Computed values

Compound & Case & Theory & Remark & Result \\
\hline
a shorted capacitor of tetragonal (P4mm) PbTiO3 (001) between Pt(001) electrodes & 17 cation planes thick, ending in PbO, fcc Pt strained to fit the film, abrupt single-domain model, with Ca in place of all the outermost cations at its top interface, polarized away from the top interface, planes counted from the interface that the polarization points away from & r²SCAN+rVV10 & not checked against measurements & cation–anion polar displacement along the film normal in cation plane 7 0.41 Å; cation–anion polar displacement along the film normal in cation plane 8 0.31 Å; cation–anion polar displacement along the film normal in cation plane 9 0.41 Å; cation–anion polar displacement along the film normal in cation plane 10 0.31 Å; cation–anion polar displacement along the film normal in cation plane 11 0.41 Å; cation–anion polar displacement along the film normal in cation plane 12 0.31 Å \\
shorted MIM capacitor with a wurtzite Al$_{0.67}$Sc$_{0.33}$N(0001) dielectric and Al(111) electrodes & 8 cation planes thick, ordered alloy with zigzag chains of the rarer cation, fcc Al strained to fit the film, abrupt single-domain model, with 1/3 O added for each outermost cation at its top interface, polarized away from the top interface, planes counted from the interface that the polarization points away from & r²SCAN+rVV10 & not checked against measurements; an electrode reconstructed & cation–anion polar displacement along the film normal in cation plane 7 0.46 Å; cation–anion polar displacement along the film normal in cation plane 8 0.51 Å \\
shorted SrRuO$_3$(001)/BaTiO$_3$(001)/SrRuO$_3$(001) MFM stack (tetragonal P4mm ferroelectric, SrO electrode termination) & 21 cation planes thick, ending in TiO2, cubic perovskite SrRuO3 strained to fit the film, abrupt single-domain model, planes counted from the interface that the polarization points away from & r²SCAN+rVV10 & not checked against measurements & cation–anion polar displacement along the film normal in cation plane 7 0.10 Å; cation–anion polar displacement along the film normal in cation plane 8 0.08 Å; cation–anion polar displacement along the film normal in cation plane 9 0.10 Å; cation–anion polar displacement along the film normal in cation plane 10 0.08 Å; cation–anion polar displacement along the film normal in cation plane 11 0.10 Å; cation–anion polar displacement along the film normal in cation plane 12 0.08 Å \\
wurtzite AlN(0001) film sandwiched between O-terminated RuO$_2$(101) electrodes under short-circuit conditions & 8 cation planes thick, rutile RuO2 strained to fit the film, single domain, planes counted from the interface that the polarization points away from & r²SCAN+rVV10 & not checked against measurements; an electrode reconstructed; an interface reacted & cation–anion polar displacement along the film normal in cation plane 7 0.57 Å; cation–anion polar displacement along the film normal in cation plane 8 0.57 Å \\
shorted KNbO$_3$-based FeCAP (P4mm phase, (001) orientation) with Pt(001) electrodes & 17 cation planes thick, ending in KO, fcc Pt strained to fit the film, abrupt single-domain model, planes counted from the interface that the polarization points away from & r²SCAN+rVV10 & not checked against measurements & cation–anion polar displacement along the film normal in cation plane 7 0.06 Å; cation–anion polar displacement along the film normal in cation plane 8 0.11 Å; cation–anion polar displacement along the film normal in cation plane 9 0.06 Å; cation–anion polar displacement along the film normal in cation plane 10 0.11 Å; cation–anion polar displacement along the film normal in cation plane 11 0.06 Å; cation–anion polar displacement along the film normal in cation plane 12 0.11 Å \\
shorted BaTiO$_3$-based FeCAP (P4mm phase, (001) orientation) with Pt(001) electrodes & 13 cation planes thick, ending in BaO, fcc Pt strained to fit the film, abrupt single-domain model, planes counted from the interface that the polarization points away from & r²SCAN+rVV10 & not checked against measurements & cation–anion polar displacement along the film normal in cation plane 7 0.15 Å; cation–anion polar displacement along the film normal in cation plane 8 0.16 Å; cation–anion polar displacement along the film normal in cation plane 9 0.16 Å; cation–anion polar displacement along the film normal in cation plane 10 0.16 Å; cation–anion polar displacement along the film normal in cation plane 11 0.16 Å; cation–anion polar displacement along the film normal in cation plane 12 0.15 Å \\